Calculated properties

We ran r2SCAN on Al substituting for Cu at the coincidence interface of Al-terminated θ-CuAl2(001) with Ta-terminated WC-type TaN(0001) (antisite on the Cu sublattice at 3.1 Å from the interfacial plane, 1.08 nm² per antisite, 3:15 supercell matching, rotation 15°, in-plane strain in TaN of 0.1% and -3.7%) (remark: not checked against measurements; an idealized interface, with no sites tried inside the TaN) and found that its segregation energy from a substitutional site in bulk CuAl2 (negative if bound) is -0.24 eV.
When Mn substituting for Al at the coincidence interface of Al-terminated θ-CuAl2(001) with Ti(0001) (substituting for Al 3.3 Å from the interface plane, one solute atom per 1.08 nm², matched at 3:15 surface cells, rotated by 15°, Ti strained by 0.1% and -3.6%) is calculated with r2SCAN (remark: not checked against measurements; an idealized interface, with no sites tried inside the Ti; the partner has distorted; the host has moments that may be an artifact; the interface was relaxed in a higher electronic state), the segregation energy from a substitutional site in bulk CuAl2 (negative if bound) is -0.17 eV.
When Mo-for-Cu substitution at the (211) twin boundary in θ-CuAl2 (Cu substitutional site, 3.1 Å off the boundary plane, 1 solute/0.74 nm²) is calculated with r2SCAN (remark: not checked against measurements), the segregation energy from a substitutional site in bulk CuAl2 (negative if bound) is -0.29 eV.